First-principles data

non-crystalline AlF3, reaction Al* + 3 F* + 2 NH3(g) → Al vacancy + AlF3(NH3)2(g) at a top Al atom (originally bonded to 5 F), surface unit cell of 1.39 nm² / ωB97M-V//r2SCAN+rVV10 (remark: not checked against measurements; one site of one small amorphous model) / overall reaction energy, normalized per atom removed 1.48 eV
SnF4 (001), reaction Sn* + 4 F* + 2 NMe3(g) → Sn vacancy + SnF4(NMe3)2(g) at a top Sn atom (originally bonded to 6 F), surface unit cell of 1.65 nm² / HSE06-D3(BJ)//r2SCAN+rVV10 (remark: not checked against measurements) / overall reaction energy, normalized per atom removed 1.37 eV
fluorinated monoclinic ZrO2(-111), with 18.0 F per nm², reaction Zr* + 4 F* + 4 SiBr4(g) → Zr vacancy + ZrBr4(g) + 4 SiFBr3(g) at a top Zr atom (originally bonded to 6 F; already out on the surface, 6.4 Å from its lattice site), in a rebuilt form of the surface, 1.33 nm² cell / RPBE//r2SCAN+rVV10 (remark: r2SCAN+rVV10 missed its lab check on which materials etch; the surface has many rebuilt forms, and lower ones may exist; the surface is metastable, as it has a lower form) / overall reaction energy, normalized per atom removed 0.00 eV
β-ZrF4(100) surface, reaction Zr* + 4 F* + 2 NMe3(g) → Zr vacancy + ZrF4(NMe3)2(g) at a top Zr atom (originally bonded to 6 F), surface unit cell of 1.54 nm² / rev-vdW-DF2//r2SCAN+rVV10 (remark: not checked against measurements) / overall reaction energy, normalized per atom removed 0.69 eV
α-PdCl2(110), reaction Pd* + 2 Cl* + DME(g) → Pd vacancy + PdCl2(DME)(g) (DME = 1,2-dimethoxyethane) at a top Pd atom (originally bonded to 4 Cl), 1.55 nm² cell / r2SCAN+rVV10 (remark: not checked against measurements) / overall reaction energy, normalized per atom removed 3.24 eV
HfF4(100) surface with one added formula unit of HfF4, reaction Hf* + 4 F* + 4 Zn(C2H5)2(g) → Hf(C2H5)4(g) + 4 ZnF(C2H5)(g) at the added Hf atom (originally bonded to 6 F), surface unit cell of 1.52 nm² / r2SCAN+rVV10 (remark: this method missed its lab check on which materials etch) / overall reaction energy, normalized per atom removed 6.99 eV
InF3(01-12), reaction In* + 3 F* + 2 CF3COOH(g) → In vacancy + InF(CF3COO)2(g) + 2 HF(g) at a top In atom (originally bonded to 6 F), 1.17 nm² cell / r2SCAN+rVV10 (remark: this method missed its lab check on which materials etch) / overall reaction energy, normalized per atom removed 4.09 eV
CrF3 (bulk) [R-3c], etch reaction CrF3(s) + 2 Hhfac(g) → CrF(hfac)2(g) + 2 HF(g) / r2SCAN+rVV10 / overall reaction energy, normalized per atom removed 2.06 eV
MnCl2 (bulk) [R-3m], etch reaction MnCl2(s) + en(g) → MnCl2(en)(g) (en = ethylenediamine) / HSE06-D3(BJ)//r2SCAN+rVV10 (remark: only r2SCAN+rVV10 has a lab check's verdict) / overall reaction energy, normalized per atom removed 0.52 eV
bulk PbF2 [Fm-3m], etch reaction PbF2(s) + HI(g) → PbFI(g) + HF(g) / HSE06-D3(BJ)//r2SCAN+rVV10 (remark: only r2SCAN+rVV10 has a lab check's verdict) / overall reaction energy, normalized per atom removed 1.68 eV
unpassivated CaO(100) surface, reaction Ca* + 2 HCl(g) + CO(g) → Ca vacancy holding 2 H + CaCl2(CO)(g) at a top Ca atom (originally bonded to 5 O), surface unit cell of 1.37 nm² / RPBE//r2SCAN+rVV10 (remark: not checked against measurements) / overall reaction energy, normalized per atom removed -0.58 eV
fluorinated α-Al2O3(0001), with 10.2 F per nm², reaction Al* + 3 F* + 3 CH3SH(g) → Al vacancy + Al(SCH3)3(g) + 3 HF(g) at a top Al atom (originally bonded to 3 F and 3 O), in a rebuilt form of the surface, 1.37 nm² cell / HSE06-D3(BJ)//r2SCAN+rVV10 (remark: r2SCAN+rVV10 missed its lab check on which materials etch; the surface has many rebuilt forms, and lower ones may exist) / overall reaction energy, normalized per atom removed 6.51 eV
CdF2 (111), reaction Cd* + 2 F* + C2H6(g) → Cd vacancy + CdF(C2H5)(g) + HF(g) at a top Cd atom (originally bonded to 7 F), surface unit cell of 1.50 nm² / HSE06-D3(BJ)//r2SCAN+rVV10 (remark: r2SCAN+rVV10 missed its lab check on which materials etch) / overall reaction energy, normalized per atom removed 4.66 eV
SrF2 (bulk) [Fm-3m], etch reaction SrF2(s) + CH3COOH(g) → SrF(CH3COO)(g) + HF(g) / RPBE//r2SCAN+rVV10 (remark: only r2SCAN+rVV10 has a lab check's verdict) / overall reaction energy, normalized per atom removed 3.05 eV
CoCl2(10-14) surface with one added formula unit of CoCl2, reaction Co* + 2 Cl* + 2 HI(g) → CoI2(g) + 2 HCl(g) at the added Co atom (originally bonded to 4 Cl), surface unit cell of 1.49 nm² / HSE06-D3(BJ)//r2SCAN+rVV10 (remark: r2SCAN+rVV10 missed its lab check on which materials etch) / overall reaction energy, normalized per atom removed 1.00 eV
bulk GaF3 [R-3c], etch reaction GaF3(s) + 3 Hdmae(g) → Ga(dmae)3(g) + 3 HF(g) (dmae = 2-dimethylaminoethoxide) / HSE06-D3(BJ)//r2SCAN+rVV10 (remark: only r2SCAN+rVV10 has a lab check's verdict) / overall reaction energy, normalized per atom removed 1.86 eV
CoF2 (110), reaction Co* + 2 F* + Al(CH3)3(g) → Co vacancy + CoF(CH3)(g) + AlF(CH3)2(g) at a top Co atom (originally bonded to 5 F), surface unit cell of 1.25 nm² / RPBE//r2SCAN+rVV10 (remark: r2SCAN+rVV10 missed its lab check on which materials etch; its electronic state is in doubt) / overall reaction energy, normalized per atom removed 1.26 eV
MgF2 (bulk) [P42/mnm], etch reaction MgF2(s) + CH3COOH(g) → MgF(CH3COO)(g) + HF(g) / HSE06-D3(BJ)//r2SCAN+rVV10 (remark: only r2SCAN+rVV10 has a lab check's verdict) / overall reaction energy, normalized per atom removed 3.74 eV
NiO (bulk) [Fm-3m], etch reaction NiO(s) + 2 HCl(g) + 2 NH3(g) → NiCl2(NH3)2(g) + H2O(g) / r2SCAN+rVV10 (remark: another spin state is close in energy) / overall reaction energy, normalized per atom removed -1.38 eV
ScF3(100) at its fivefold site, reaction Sc* + 3 F* + CH3CN(g) → Sc vacancy + ScF3(CH3CN)(g) at a top Sc atom (originally bonded to 5 F), 1.62 nm² cell / HSE06-D3(BJ)//r2SCAN+rVV10 (remark: not checked against measurements; includes a rearrangement of the surface; the vacancy's form may be peculiar to r2SCAN+rVV10) / overall reaction energy, normalized per atom removed 4.56 eV
CaF2(111), reaction Ca* + 2 F* + HNMe2(g) → Ca vacancy + CaF(NMe2)(g) + HF(g) at a top Ca atom (originally bonded to 7 F), 1.52 nm² cell / rev-vdW-DF2//r2SCAN+rVV10 (remark: r2SCAN+rVV10 missed its lab check on which materials etch) / overall reaction energy, normalized per atom removed 7.54 eV
bare bixbyite Y2O3(111), reaction Y* + 3 HCl(g) + DME(g) → Y vacancy holding 3 H + YCl3(DME)(g) (DME = 1,2-dimethoxyethane) at a top Y atom (originally bonded to 5 O), 1.94 nm² cell / rev-vdW-DF2//r2SCAN+rVV10 (remark: not checked against measurements) / overall reaction energy, normalized per atom removed -2.04 eV
bulk MgO [Fm-3m], etch reaction MgO(s) + 2 HCl(g) + DME(g) → MgCl2(DME)(g) + H2O(g) (DME = 1,2-dimethoxyethane) / rev-vdW-DF2//r2SCAN+rVV10 (remark: only r2SCAN+rVV10 has a lab check's verdict) / overall reaction energy, normalized per atom removed -0.39 eV
GeO2 (bulk) [P42/mnm], etch reaction GeO2(s) + 4 HCOOH(g) → Ge(HCOO)4(g) + 2 H2O(g) / RPBE//r2SCAN+rVV10 (remark: only r2SCAN+rVV10 has a lab check's verdict) / overall reaction energy, normalized per atom removed 0.47 eV
fluorinated rutile SnO2(110), with 9.3 F per nm², reaction Sn* + 4 F* + 4 SiBr4(g) → Sn vacancy + SnBr4(g) + 4 SiFBr3(g) at a top Sn atom (originally bonded to 5 O and 1 F), 1.29 nm² cell / rev-vdW-DF2//r2SCAN+rVV10 (remark: r2SCAN+rVV10 missed its lab check on which materials etch; sensitive to the slab's thickness) / overall reaction energy, normalized per atom removed 0.59 eV
BaF2 (bulk) [Fm-3m], etch reaction BaF2(s) + 2 H(Me2amd)(g) → Ba(Me2amd)2(g) + 2 HF(g) (Me2amd = N,N'-dimethylacetamidinate) / RPBE//r2SCAN+rVV10 (remark: only r2SCAN+rVV10 has a lab check's verdict) / overall reaction energy, normalized per atom removed 4.44 eV
CuCl (110), reaction Cu* + Cl* + DME(g) → Cu vacancy + CuCl(DME)(g) (DME = 1,2-dimethoxyethane) at a top Cu atom (originally bonded to 3 Cl), surface unit cell of 1.60 nm² / ωB97M-V//r2SCAN+rVV10 (remark: not checked against measurements; the whole slab distorted, so it may not be the real surface) / overall reaction energy, normalized per atom removed 1.27 eV
ZnF2(110) surface with one added formula unit of ZnF2, reaction Zn* + 2 F* + TMEDA(g) → ZnF2(TMEDA)(g) (TMEDA = tetramethylethylenediamine) at the added Zn atom (originally bonded to 5 F), surface unit cell of 1.65 nm² / HSE06-D3(BJ)//r2SCAN+rVV10 (remark: not checked against measurements) / overall reaction energy, normalized per atom removed 0.39 eV
LiF (100), reaction Li* + F* + iPrOH(g) → Li vacancy + Li(OiPr)(g) + HF(g) at a top Li atom (originally bonded to 5 F), surface unit cell of 1.18 nm² / rev-vdW-DF2//r2SCAN+rVV10 (remark: r2SCAN+rVV10 missed its lab check on which materials etch) / overall reaction energy, normalized per atom removed 4.48 eV
bare beta-Ga2O3(010), reaction Ga* + 3 CH3SH(g) → Ga vacancy holding 3 H + Ga(SCH3)3(g) at a top Ga atom (originally bonded to 3 O), surface unit cell of 1.37 nm² / ωB97M-V//r2SCAN+rVV10 (remark: r2SCAN+rVV10 missed its lab check on which materials etch; the surface is metastable, as it has a lower form) / overall reaction energy, normalized per atom removed -3.13 eV
NiF2 (110), reaction Ni* + 2 F* + TMEDA(g) → Ni vacancy + NiF2(TMEDA)(g) (TMEDA = tetramethylethylenediamine) at a top Ni atom (originally bonded to 5 F), surface unit cell of 1.20 nm² / r2SCAN+rVV10 (remark: not checked against measurements; another spin state is close in energy) / overall reaction energy, normalized per atom removed 3.26 eV
bulk Fe crystal [Im-3m], etch reaction Fe(s) + 2 HCl(g) + 2 N2H4(g) → FeCl2(N2H4)2(g) + H2(g) / r2SCAN+rVV10 / overall reaction energy, normalized per atom removed -1.96 eV